Computed values

With DFT (r2SCAN), we obtain for Ir3La2Si4Ta (P-4m2) an interband ε2 at 0.5 eV of 58, an interband ε2 at 0.75 eV of 44, an interband ε2 at 1 eV of 23, an interband ε2 at 1.25 eV of 21, an interband ε2 at 1.5 eV of 22 and an interband ε2 at 2 eV of 16.
Calculations on Pt3RhSc3 (R-3) with DFT (r2SCAN) yield an interband ε2 at 3 eV of 13 and an interband ε2 at 5 eV of 12.
With DFT (r2SCAN), we obtain for Mg6Ni16As7 (Fm-3m) an interband ε2 at 0.5 eV of 101, an interband ε2 at 0.75 eV of 47, an interband ε2 at 1 eV of 32, an interband ε2 at 1.25 eV of 24, an interband ε2 at 1.5 eV of 16 and an interband ε2 at 2 eV of 16.
With DFT (r2SCAN), we obtain for Al4Ca2Ge2Ni (I4/mmm) an interband ε2 at 0.5 eV of 22, an interband ε2 at 0.75 eV of 16, an interband ε2 at 1 eV of 11, an interband ε2 at 1.25 eV of 6.6, an interband ε2 at 1.5 eV of 7.6 and an interband ε2 at 2 eV of 20.
With DFT (r2SCAN), we obtain for LaPdSn3 (Cmmm) an interband ε2 at 3 eV of 15 and an interband ε2 at 5 eV of 7.8.
With DFT (r2SCAN), we obtain for CuRhScZn (I-4m2) an interband ε2 at 0.5 eV of 23, an interband ε2 at 0.75 eV of 34, an interband ε2 at 1 eV of 37, an interband ε2 at 1.25 eV of 23, an interband ε2 at 1.5 eV of 19 and an interband ε2 at 2 eV of 17.
Calculations on MgPd12Sc3 (P4/mmm) with DFT (r2SCAN) yield an interband ε2 at 3 eV of 12 and an interband ε2 at 5 eV of 6.8.
Calculations on CScTeY (P-3m1) with DFT (r2SCAN) yield an interband ε2 at 3 eV of 7.3 and an interband ε2 at 5 eV of 9.2.
With DFT (r2SCAN), we obtain for Co2MoRu (P4/mmm) an interband ε2 at 3 eV of 29 and an interband ε2 at 5 eV of 7.4.
Calculations on Al4NdNi (Cmcm) with DFT (r2SCAN) yield an interband ε2 at 0.5 eV of 60, an interband ε2 at 0.75 eV of 46, an interband ε2 at 1 eV of 34, an interband ε2 at 1.25 eV of 30, an interband ε2 at 1.5 eV of 28 and an interband ε2 at 2 eV of 23.
Calculations on Pd4Ti2Zn3 (C2/m) with DFT (r2SCAN) yield an interband ε2 at 3 eV of 19 and an interband ε2 at 5 eV of 7.7.
With DFT (r2SCAN), we obtain for Cu4NaSb2 (R-3m) an interband ε2 at 0.5 eV of 8.4, an interband ε2 at 0.75 eV of 7.9, an interband ε2 at 1 eV of 6.8, an interband ε2 at 1.25 eV of 4.4, an interband ε2 at 1.5 eV of 7.9 and an interband ε2 at 2 eV of 12.
With DFT (r2SCAN), we obtain for DyZn3 (Pnma) an interband ε2 at 0.5 eV of 60, an interband ε2 at 0.75 eV of 43, an interband ε2 at 1 eV of 40, an interband ε2 at 1.25 eV of 32, an interband ε2 at 1.5 eV of 28 and an interband ε2 at 2 eV of 20.
With DFT (r2SCAN), we obtain for Ga4Pt3RhY2 (P-4m2) an interband ε2 at 0.5 eV of 63, an interband ε2 at 0.75 eV of 51, an interband ε2 at 1 eV of 38, an interband ε2 at 1.25 eV of 27, an interband ε2 at 1.5 eV of 18 and an interband ε2 at 2 eV of 15.
Calculations on PtSe3Y4 (I4/mmm) with DFT (r2SCAN) yield an interband ε2 at 3 eV of 8.1 and an interband ε2 at 5 eV of 6.1.
Calculations on Ba3Sr3Ag4 (Amm2) with DFT (r2SCAN) yield an interband ε2 at 3 eV of 4.9 and an interband ε2 at 5 eV of 2.6.